Calculated properties

Al₈Cu₄La [Immm, No. 71], Alᵢ (q = 0) defect, 26-atom cell
functional: LDA
N(E) within ~0.4 eV of EF: 0.346 states/eV per atom

Bi₂Na₃K₃ [P3m1, No. 156]
functional: HSEsol
electron band mass: 0.06 m₀